formula; case; theory; remark; result
clean tungsten (110) surface; "MoCl5 adsorbed on a full inhibitor layer of trimethoxy(phenyl)silane (bound by SiPh(OMe)3 → SiC9H13O3* + ½ H2; 1.3 per nm²), less one molecule per cell,, surface cell area 1.48 nm², p = 10 Pa"; transition-state theory on r2SCAN+rVV10; "not checked against measurements; with estimated vibrations"; log10 of the fractional coverage of physisorbed or chemisorbed intact molecules in equilibrium with the gas at 400 °C, not counting reactions 0.0
a-SiO₂ with a surface OH coverage of 4.1 per nm²; "tetrakis(dimethylamido)hafnium adsorbed on a full inhibitor layer of 2,2,6,6-tetramethyl-3,5-heptanedione (enol) (bound by Hthd + OH* → C11H19O2* + H2O; 1.4 per nm²), surface cell area 1.45 nm², p = 10 Pa"; transition-state theory on HSE06-D3(BJ)//r2SCAN+rVV10; "not checked against measurements; one patch of a glass that a learned potential made; the reference layer relaxed to a lower form; the slab has a lower form; with estimated vibrations"; log10 of the fractional coverage of physisorbed or chemisorbed intact molecules in equilibrium with the gas at 250 °C, not counting reactions -7.5
buckled-dimer p(2×2) phase of the clean (100) face of germanium; AsH3 adsorbed, surface cell area 1.28 nm², p = 10 Pa; transition-state theory on HSE06-D3(BJ)//r2SCAN+rVV10; not checked against measurements; log10 of the fractional coverage of physisorbed or chemisorbed intact molecules in equilibrium with the gas at 250 °C, not counting reactions -2.6
a-HfO₂ with a surface OH coverage of 6.7 per nm²; "methoxo(methyl)bis(methylcyclopentadienyl)hafnium adsorbed on a full inhibitor layer of trimethoxy(propyl)silane (bound by Si(nPr)(OMe)3 + H* → SiC5H13O2* + CH4O; 2.5 per nm²), surface cell area 1.19 nm², p = 10 Pa"; transition-state theory on ωB97M-V//r2SCAN+rVV10; "not checked against measurements; one patch of a glass that a learned potential made; with estimated vibrations"; log10 of the fractional coverage of physisorbed or chemisorbed intact molecules in equilibrium with the gas at 250 °C, not counting reactions -6.3
amorphous Al2O3 with 7.2 OH per nm²; "MoO2Cl2 adsorbed on a full inhibitor layer of benzenethiol (bound by PhSH + OH* → C6H5S* + H2O; 2.7 per nm²), 1.11 nm² cell, gas at 10 Pa"; transition-state theory on rev-vdW-DF2//r2SCAN+rVV10; "not checked against measurements; one patch of a glass that a learned potential made; the slab has a lower form; with estimated vibrations"; log10 of the fractional coverage of physisorbed or chemisorbed intact molecules in equilibrium with the gas at 400 °C, not counting reactions -6.6
clean copper (111) surface; "bis(ethylcyclopentadienyl)ruthenium adsorbed on a full inhibitor layer of diethyl sulfide (bound by Et2S → C4H9S* + ½ H2; 2.7 per nm²), less one molecule per cell,, surface cell area 1.48 nm², p = 10 Pa"; transition-state theory on r2SCAN+rVV10; "not checked against measurements; with estimated vibrations"; log10 of the fractional coverage of physisorbed or chemisorbed intact molecules in equilibrium with the gas at 250 °C, not counting reactions -5.0
clean ruthenium (0001) surface; "MoO2Cl2 adsorbed on a full inhibitor layer of 3-hexyne (bound by hexyne → C6H9* + ½ H2; 3.2 per nm²), surface cell area 1.57 nm², p = 10 Pa"; transition-state theory on optB88-vdW//r2SCAN+rVV10; "not checked against measurements; with estimated vibrations"; log10 of the fractional coverage of physisorbed or chemisorbed intact molecules in equilibrium with the gas at 400 °C, not counting reactions -8.0
bare TiN(100); "tricarbonyl(trimethylenemethane)ruthenium adsorbed on a full inhibitor layer of acetic acid (bound by AcOH → C2H3O2* + ½ H2; 5.6 per nm²), less one molecule per cell,, 1.78 nm² cell, gas at 10 Pa"; transition-state theory on rev-vdW-DF2//r2SCAN+rVV10; "not checked against measurements; with estimated vibrations"; log10 of the fractional coverage of physisorbed or chemisorbed intact molecules in equilibrium with the gas at 250 °C, not counting reactions -5.9